First-principles data

compound  space group  theory  remark  magnetization M [μB/atom]
hexagonal chromium molybdenum telluride (Cr2Mo2Te5)  P63/mmc, no. 194  r2SCAN+rVV10  the magnetic order is undecided  0.69
monoclinic rubidium titanium telluride (RbTiTe2)  C2/m, no. 12  r2SCAN  the magnetic order is undecided  0.00
tetragonal lanthanum cobalt rhodium germanide (La4Co3RhGe4)  P-42m, no. 111  r2SCAN  -  0.07
Cr5Si3  P63/mcm  PBEsol  -  0.00